{"formula": "AlNbO4", "sg": "F-43m, no. 216", "xc": "HSE", "remark": "doubtful: it includes the strain energy of another functional's geometry", "energy per atom referenced to the C2/m structure [meV atom⁻¹]": 44.19}
{"formula": "Ga2O3", "sg": "R3m, no. 160", "xc": "HSE", "remark": "doubtful: it includes the strain energy of another functional's geometry", "energy per atom referenced to the C2/m structure [meV atom⁻¹]": 92.17}
{"formula": "GaNbO4", "sg": "P2/c, no. 13", "xc": "r²SCAN+rVV10", "energy per atom referenced to the C2/m structure [meV atom⁻¹]": -21.46}